formula; space group; method; lowest Γ-point phonon frequency excluding acoustic modes (imaginary reported as negative) [cm⁻¹]
rutile GeO2; #136; MACE-MPA-0 (machine-learned potential); 159.8